compound	symmetry	system	theory	remark	result
MgZn3S3Se	P3m1	(11-20) surface, 3.9 Å film	HSE06	-	calculated min. direct gap 4.088 eV
In2Co3O8	C2/m, #12	-	HSE06	-	maximum atom-resolved spin moment 0.293 μ_B
Ga2In2N3As	P3m1, #156	(11-20) slab, 8.9-Å-thick slab	HSE06	-	EA 4.45 eV
NiSn2F6	P-3, #147	sheet, layer count 2	HSE06	-	calculated band gap 4.75 eV
CrTi2Zr2N5	I4mm, #107	(110) slab, 6.6-Å-thick slab	PBEsol	not the ground state	total magnetic moment per atom 0.27 μB per atom
AlB2-type CrB2	P6/mmm	Ga substituting for Cr, 1 in 8	HSE12s	-	density of states within about 0.4 eV of the Fermi energy 0.163 states/eV per atom; spin polarization near the Fermi level 17.88 %; total magnetic moment per cell 16.76 μ_B; maximum atom-resolved spin moment 2.616 μ_B
ZnCaGe	P-6m2, #187	point defect v(Ca)[0] (site 1 of 2), supercell size: 36 atoms, reference: pure elements	mBEEF	doubtful: it includes the strain energy of another functional's geometry	energy of formation 2.84 eV
TlHSnF6	P1, #1	point defect v(Tl)[0], supercell size: 36 atoms, reference: pure elements	optPBE-vdW	doubtful: it includes the strain energy of another functional's geometry	energy of formation 4.34 eV
Al4NiSc	P21/m, #11	point defect Hg(Al) (4-fold site), 1-in-16 replacement	PBEsol	-	density of states within about 0.4 eV of the Fermi energy 0.344 states/eV per atom
As4SeS3Br4	Cm, #8	-	BEEF-vdW	doubtful: the cell and its end members may not have kept one structure	mixing energy relative to AsSBr and AsSeBr in the P21/m structure -5.240 meV per atom
Mg2RhSn	P63/mmc	Ni substituting for Rh, 1 in 8	r2SCAN	-	length of lattice vector a 4.515 Å; lattice parameter c 8.638 Å; mean distance between the dopant and its 11 nearest neighbours 2.857 Å; atomic volume change ΔΩ/Ω0 -0.693 %
NiSbO2	C2221, #20	-	PBEsol+U	-	total magnetic moment per atom 0.25 μB per atom
BS2	P21/c	Te substituting for S (site 2 of 4), 3.12% Te	HSE06+D3(BJ)	doubtful: the cell isn't fully relaxed	calculated maximum gap around the Fermi energy 2.897 eV; calculated electronic gap between occupied and empty levels 2.897 eV
Pb3Sn2Se5	-	(010) film, about 9 Å thick ({100} on the underlying cubic axes), with Zn for the outermost Sn	HSE06	-	calculated min. direct gap 0.730 eV
TlCo2Se2	I4/mmm, #139	(101) slab, 10.9-Å-thick slab	HSE06	-	density of states within about 0.2 eV of the Fermi energy 0.112 states/eV per atom; maximum atom-resolved spin moment 2.182 μ_B
GaCo3Sc2	P63/mmc, #194	-	HSE06	-	density of states within about 0.4 eV of the Fermi energy 0.363 states/eV per atom; spin polarization near the Fermi level -22.07 %; maximum atom-resolved spin moment 1.930 μ_B
AlPtLa	Pnma, #62	-	r2SCAN	-	density of states within about 0.4 eV of the Fermi energy 0.507 states/eV per atom
Ga2SeS	Imm2	sheet, 1 layer	rev-vdW-DF2	-	ionisation energy 6.20 eV
CuNaClI	P3m1, #156	-	PBEsol	-	length of lattice vector a 4.307 Å; lattice parameter c 6.988 Å
IrGe4	P3121, #152	point defect Zn(Ge) (site 2 of 3), 1-in-24 replacement	PBEsol	-	substitution energy 0.66 eV
Cu2MoSe4	I-42m	sheet, 4 layers	optPBE-vdW	-	calculated band gap 0.93 eV
Pd5PtLa8	I-4, #82	point defect Li(Pd) (site 1 of 2), 1-in-10 replacement	r2SCAN	-	density of states within about 0.4 eV of the Fermi energy 0.967 states/eV per atom
NiRuSrO6	P312, #149	-	r2SCAN	-	length of lattice vector a 4.997 Å; lattice parameter c 5.376 Å; density 4.905 g/cm³; average nearest-neighbor distance ⟨dNN⟩ 1.932 Å; minimum interatomic distance 1.852 Å
Co2PtNiAl4	R-3m	neutral Co vacancy, 32-atom cell	PBEsol	-	density of states within about 0.4 eV of the Fermi energy 0.489 states/eV per atom; spin polarization near the Fermi level -11.03 %; total magnetic moment per cell 3.35 μ_B; maximum atom-resolved spin moment 0.488 μ_B